DFT results

r2SCAN+rVV10 run on Cu2Rh3CoMo2 (C222) finished: enthalpy of formation = -0.03 eV atom⁻¹
r2SCAN run on Sc2BaAs2 (I4/mmm) finished: enthalpy of formation = -1.26 eV atom⁻¹
MACE-MPA-0 (machine-learned potential) run on HfRhCoGa (F-43m) finished: enthalpy of formation = -0.68 eV atom⁻¹
PBEsol run on BiCuBa (I41md) finished: enthalpy of formation = -0.52 eV atom⁻¹
MACE-MPA-0 (machine-learned potential) run on Ga3Ni2RhZr3 (P-62m) finished: enthalpy of formation = -0.70 eV atom⁻¹
PBEsol run on Ta4HfSi3 (I4/mcm) finished: enthalpy of formation = -0.59 eV atom⁻¹
BEEF-vdW run on Ga3AlPt4Mg2 (Fmm2) (remark: doubtful: it includes the strain energy of another functional's geometry) finished: enthalpy of formation = -0.67 eV atom⁻¹
PET-OMat-S (machine-learned potential) run on SnAu2SrS4 (I222) finished: enthalpy of formation = -0.71 eV atom⁻¹
HSE06 run on SnInAu2Ba (I-4m2) (remark: doubtful: it includes the strain energy of another functional's geometry) finished: enthalpy of formation = -0.58 eV atom⁻¹
PET-OMat-S (machine-learned potential) run on Hf3SSe2Te3 (R3), sheet, 1 monolayer (remark: doubtful: it includes the strain energy of another functional's geometry) finished: enthalpy of formation = -1.12 eV atom⁻¹
HSE06 run on AlBa2LiS4 (P21/m) finished: enthalpy of formation = -1.90 eV atom⁻¹
r2SCAN+D3(BJ) run on PtSSe (C2/m) finished: enthalpy of formation = -0.48 eV atom⁻¹